First-principles data

crystal & case & theory & piezoelectrically stiffened longitudinal sound velocity along the c axis [km/s] \\
\hline
wurtzite-structure Al0.83Sc0.17N with 2.08% of its cation sites occupied by La & unstressed, disorder represented by a single Al39Sc8LaN48 quasirandom cell & LDA & 9.34 \\